Simulation summary

## wurtzite AlN with 8.33% La on the cation sublattice, (0001) growth plane, +1% biaxial strain, one quasi-random Al₄₄La₄N₄₈ simulation cell, free of domain walls
PBEsol results
remark: not checked against measurements
piezoelectric modulus e33: 1.82 C/m²
piezoelectric modulus e31: -0.59 C/m²
piezoelectric modulus e15: -0.39 C/m²
e31,f: -1.26 C/m²

## polar orthorhombic (Pca21) ZrO2, (111) film at +3% biaxial strain, single domain, axis 1 the long one and 3 along the polarization as counted from fluorite
LDA results
remark: not checked against measurements
piezoelectric modulus e33: -1.86 C/m²
piezoelectric modulus e31: -2.38 C/m²
piezoelectric modulus e32: -2.21 C/m²
piezoelectric modulus e15: -0.33 C/m²
piezoelectric modulus e24: 0.93 C/m²

## Ca and Ti co-doped wurtzite GaN (4.17% and 4.17% of cation sites, respectively), zero stress, one Ga₄₄Ca₂Ti₂N₄₈ special quasirandom structure (SQS), single-domain
HSE06 results
remark: not checked against measurements
piezoelectric modulus e33: 0.85 C/m²
piezoelectric modulus e31: -0.39 C/m²
piezoelectric modulus e15: -0.28 C/m²
e31,f: -0.64 C/m²

## Li and Hf co-doped wurtzite AlN (4.17% and 8.33% of cation sites, respectively), zero stress, one Al₄₂Hf₄Li₂N₄₈ special quasirandom structure (SQS), single-domain
HSE06 results
remark: not checked against measurements
piezoelectric modulus e33: 1.86 C/m²
piezoelectric modulus e31: -0.64 C/m²
piezoelectric modulus e15: -0.30 C/m²
e31,f: -1.35 C/m²

## N-doped Pca2₁ HfO₂ with N substituting on 3.12% of the anion sublattice and compensating O vacancies on 1.56% of O sites, mechanically free, Hf₃₂O₆₁N₂ cell, monodomain, long axis as 1, polarization as 3, sign of P taken from the fluorite reference
PBEsol results
remark: not checked against measurements
piezoelectric modulus e33: -1.05 C/m²
piezoelectric modulus e31: -1.31 C/m²
piezoelectric modulus e32: -1.24 C/m²
piezoelectric modulus e15: -0.17 C/m²
piezoelectric modulus e24: 0.65 C/m²

## wurtzite Al₀.₇₅Sc₀.₂₅N with 8.33% La on the cation sublattice, (0001) growth plane, -3% biaxial strain, one quasi-random Al₃₂Sc₁₂La₄N₄₈ simulation cell, free of domain walls
r²SCAN results
remark: not checked against measurements
piezoelectric modulus e33: 1.62 C/m²
piezoelectric modulus e31: -0.74 C/m²
piezoelectric modulus e15: -0.65 C/m²
e31,f: -1.45 C/m²

## Lu,Nb-codoped polar orthorhombic Hf₀.₅Zr₀.₅O₂ (Pca2₁) with 12.5% Lu and 12.5% Nb on the cation sites, zero stress, single Hf₁₂Zr₁₂Lu₄Nb₄O₆₄ SQS, single domain, axis 1 ∥ long axis, axis 3 ∥ P (fluorite reference)
r2SCAN+rVV10 results
remark: not checked against measurements
piezoelectric modulus e33: -1.61 C/m²
piezoelectric modulus e31: -2.05 C/m²
piezoelectric modulus e32: -1.81 C/m²
piezoelectric modulus e15: -0.31 C/m²
piezoelectric modulus e24: 0.76 C/m²

## Ca and Zr co-doped wurtzite GaN (16.7% and 16.7% of cation sites, respectively), zero stress, one Ga₃₂Ca₈Zr₈N₄₈ special quasirandom structure (SQS), single-domain
LDA results
remark: not checked against measurements
piezoelectric modulus e33: 1.62 C/m²
piezoelectric modulus e31: -0.64 C/m²
piezoelectric modulus e15: -0.33 C/m²
e31,f: -1.53 C/m²

## wurtzite GaN with Zn on 4.17% of the cation sites and Ta on 2.08% of the cation sites, stress-free, one quasi-random Ga45Zn2TaN48 cell, single domain
HSE06 results
remark: not checked against measurements
piezoelectric modulus e33: 0.79 C/m²
piezoelectric modulus e31: -0.41 C/m²
piezoelectric modulus e15: -0.28 C/m²
e31,f: -0.61 C/m²

## HfO₂ (polar orthorhombic Pca2₁) doped with Ba on 3.12% of the cation sublattice and charge-balanced by vacancies on 1.56% of O sites, coherently strained (001) film, -3% biaxial, disorder represented by one Hf₃₁BaO₆₃ quasirandom cell, single ferroelectric domain, 1-axis long, 3-axis parallel to the fluorite-referenced polarization
r²SCAN results
remark: not checked against measurements; functionals disagree widely
piezoelectric modulus e33: -0.40 C/m²

## AlN in the B4 (wurtzite) structure, (0001)-oriented film, ε = -2% (biaxial), monodomain
r²SCAN results
remark: not checked against measurements
piezoelectric modulus e33: 1.13 C/m²
piezoelectric modulus e31: -0.70 C/m²
piezoelectric modulus e15: -0.44 C/m²
e31,f: -0.97 C/m²

## wurtzite Al₀.₇₅Sc₀.₂₅N with 16.7% La on the cation sublattice, (0001) growth plane, -2% biaxial strain, one quasi-random Al₂₈Sc₁₂La₈N₄₈ simulation cell, free of domain walls
PBEsol results
remark: not checked against measurements
piezoelectric modulus e33: 1.56 C/m²
piezoelectric modulus e31: -0.85 C/m²
piezoelectric modulus e15: -0.77 C/m²
e31,f: -1.62 C/m²

## wurtzite GaN with 16.7% Y on the cation sublattice, (0001) growth plane, +1% biaxial strain, one quasi-random Ga₄₀Y₈N₄₈ simulation cell, free of domain walls
LDA results
remark: not checked against measurements
piezoelectric modulus e33: 1.65 C/m²
piezoelectric modulus e31: -0.55 C/m²
piezoelectric modulus e15: -0.30 C/m²
e31,f: -1.25 C/m²

## Be,O-codoped wurtzite GaN with 2.08% of the cation sites occupied by Be and 2.08% of the anion sites by O, zero stress, one Ga₄₇BeN₄₇O special quasirandom structure (SQS), single-domain
PBEsol results
remark: not checked against measurements
piezoelectric modulus e33: 0.77 C/m²
piezoelectric modulus e31: -0.36 C/m²
piezoelectric modulus e15: -0.24 C/m²
e31,f: -0.55 C/m²

## wurtzite ZnS with 16.7% Ca on the cation sublattice, zero stress, one Zn₄₀Ca₈S₄₈ special quasirandom structure (SQS), single-domain
PBEsol results
remark: not checked against measurements; functionals disagree widely
piezoelectric modulus e33: 0.74 C/m²

## polar orthorhombic (Pca21) ZrO2 with Zn on 3.12% of the cation sites and W on 3.12% of the cation sites, stress-free, one quasi-random Zr30ZnWO64 cell, single domain, axis 1 the long one and 3 along the polarization as counted from fluorite
PBEsol results
remark: not checked against measurements
piezoelectric modulus e33: -1.66 C/m²
piezoelectric modulus e31: -2.07 C/m²
piezoelectric modulus e32: -1.93 C/m²
piezoelectric modulus e15: -0.30 C/m²
piezoelectric modulus e24: 0.73 C/m²

## wurtzite Al₀.₇₅Sc₀.₂₅N with 12.5% Lu on the cation sublattice, zero stress, one Al₃₀Sc₁₂Lu₆N₄₈ special quasirandom structure (SQS), single-domain
LDA results
remark: not checked against measurements
piezoelectric modulus e33: 2.96 C/m²
piezoelectric modulus e31: -0.85 C/m²
piezoelectric modulus e15: -0.25 C/m²
e31,f: -3.10 C/m²

## wurtzite Al₀.₇₅Sc₀.₂₅N with 16.7% Ga on the cation sublattice, (0001) growth plane, 0% biaxial strain, one quasi-random Al₂₈Sc₁₂Ga₈N₄₈ simulation cell, free of domain walls
r2SCAN+rVV10 results
remark: not checked against measurements
piezoelectric modulus e33: 2.02 C/m²
piezoelectric modulus e31: -0.67 C/m²
piezoelectric modulus e15: -0.28 C/m²
e31,f: -1.66 C/m²

## polar o-phase Hf₀.₅Zr₀.₅O₂ (Pca2_1) doped with Al on 6.25% of cation sites, with 1.56% of the O sites vacant for charge compensation and a further 1.56% vacant uncompensated, zero stress, single Hf₁₅Zr₁₅Al₂O₆₂ SQS, single domain, axis 1 ∥ long axis, axis 3 ∥ P (fluorite reference)
r²SCAN results
remark: not checked against measurements
piezoelectric modulus e33: -1.27 C/m²
piezoelectric modulus e31: -1.87 C/m²
piezoelectric modulus e32: -1.42 C/m²
piezoelectric modulus e15: -0.41 C/m²
piezoelectric modulus e24: 0.89 C/m²

## Sr and Sn co-doped wurtzite GaN (12.5% and 12.5% of cation sites, respectively), zero stress, one Ga₃₆Sr₆Sn₆N₄₈ special quasirandom structure (SQS), single-domain
LDA results
remark: not checked against measurements; the gap is narrow, which makes responses unsure
piezoelectric modulus e33: 0.83 C/m²
piezoelectric modulus e31: -0.46 C/m²
piezoelectric modulus e15: -0.33 C/m²
e31,f: -0.75 C/m²

## Hf₀.₅Zr₀.₅O₂ (polar orthorhombic Pca2₁) doped with Al on 6.25% of the cation sublattice and charge-balanced by vacancies on 1.56% of O sites, zero stress, single Hf₁₅Zr₁₅Al₂O₆₃ SQS, single domain, axis 1 ∥ long axis, axis 3 ∥ P (fluorite reference)
PBEsol results
remark: not checked against measurements
piezoelectric modulus e33: -1.39 C/m²
piezoelectric modulus e31: -1.70 C/m²
piezoelectric modulus e32: -1.68 C/m²
piezoelectric modulus e15: -0.33 C/m²
piezoelectric modulus e24: 0.98 C/m²

## Ca and Hf co-doped wurtzite GaN (12.5% and 12.5% of cation sites, respectively), zero stress, one Ga₃₆Ca₆Hf₆N₄₈ special quasirandom structure (SQS), single-domain
PBEsol results
remark: not checked against measurements
piezoelectric modulus e33: 1.33 C/m²
piezoelectric modulus e31: -0.47 C/m²
piezoelectric modulus e15: -0.27 C/m²
e31,f: -1.06 C/m²

## wurtzite-type Zn₀.₆₇Mg₀.₃₃O containing Hf at 2.08% of cation sites and charge-balancing cation vacancies at 2.08% of cation sites, zero stress, one Zn₃₀Mg₁₆HfO₄₈ special quasirandom structure (SQS), single-domain
PBEsol results
remark: not checked against measurements
piezoelectric modulus e33: 1.73 C/m²
piezoelectric modulus e31: -0.57 C/m²
piezoelectric modulus e15: -0.40 C/m²
e31,f: -1.77 C/m²

## HfO₂ (polar orthorhombic Pca2₁) doped with Fe on 18.8% of the cation sublattice and charge-balanced by vacancies on 4.69% of O sites, zero stress, single Hf₂₆Fe₆O₆₁ SQS, single domain, axis 1 ∥ long axis, axis 3 ∥ P (fluorite reference)
r2SCAN+rVV10 results
remark: not checked against measurements
piezoelectric modulus e33: -1.52 C/m²
piezoelectric modulus e31: -1.63 C/m²
piezoelectric modulus e32: -1.43 C/m²
piezoelectric modulus e15: -0.11 C/m²
piezoelectric modulus e24: 0.53 C/m²